Computed values

Compound, Symmetry, experiment, Theory, Computed E_gap [eV]
Li6Zn13O16, P-43n, -, hybrid DFT (HSE06), 3.17
ZnGa4ON4, R3m, -, DFT (r2SCAN), 1.72
LiYF4, P4/nbm, LiYF4 (I41/a): band gap 10.48 eV, DFT (r2SCAN), 8.21
LiWSbO6, R3, -, hybrid DFT (HSE06), 4.07
MnV5O12, C2, -, r2SCANh, 1.29
KAlSn5, P3121, -, hybrid DFT (HSE06), 0.90
In4AsP3, P-43m, -, hybrid DFT (HSE06), 1.15
RaPbF6, R-3, -, DD-r2SCANH with spin-orbit coupling, 7.82